DFT results

When SrSnO3 (Pnma) is measured, the optical gap is 4.06 eV (perovskite). At the r2SCAN+D3(BJ)-ATM level, orthorhombic SrSnO<sub>3</sub> in No. 62 shows a theoretical widest band gap in the vicinity of the Fermi level of 2.700 eV and a theoretical energy of the lowest unoccupied state relative to the highest occupied state of 2.700 eV.